{"formula": "rhombohedral BaCa2As2O8", "sg": "No. 148", "case": "neutral V_O defect (2-fold site), 26 atoms per supercell, pure elements as reference", "xc": "GGA-PBEsol", "energy of formation [eV]": 2.58}
{"formula": "RuRh4", "sg": "R-3m", "case": "(10-11) surface, 4.6 Å film", "xc": "HSE", "calculated electronic band gap [eV]": 0.00}
{"formula": "HfTaC2", "sg": "P4/nmm", "case": "(101) surface, 9.0 Å film", "xc": "HSE03", "calculated electronic band gap [eV]": 0.00}
{"formula": "Mg2Ir3Zn3", "sg": "Amm2", "case": "neutral N interstitial, 24-atom cell, from the pure elements", "xc": "r²SCAN", "energy of formation [eV]": 0.72}
{"formula": "AgIn2SbTe2", "sg": "Cmc21", "case": "(110) surface, 13.7 Å film", "xc": "HISS", "calculated electronic band gap [eV]": 1.17}
{"formula": "MgRh3Zn2O8", "sg": "R-3m", "case": "neutral Mg-on-Rh antisite, 28-atom cell", "xc": "r²SCAN", "DOS near EF (about ±0.4 eV) [states/eV per atom]": 0.564}
{"formula": "orthorhombic La3Si2CO9F3", "sg": "No. 38", "xc": "SevenNet-l3i5 (machine-learned potential)", "atomic volume [Å^3/atom]": 13.5}
{"formula": "monoclinic CoC14N2H18O5", "sg": "No. 6", "case": "P_O defect (site 1 of 5), substituted fraction x = 1/5", "xc": "rVV10", "net spin magnetisation per cell [μB]": 2, "largest atomic spin magnetic moment [μB]": 1.572}